| Compound | Space group | System | Theory | Result |
|---|---|---|---|---|
| Cs2NiCl5 | I4mm | (100) surface, 10.8 Å film | PBEsol | E_surf 0.1 J/m² |
| Ba2NiZn (11-20) surface | R3m, no. 160 | film thickness 4.3 Å | PBEsol | DOS near E_F (about ±0.2 eV) 0.540 states/eV per atom |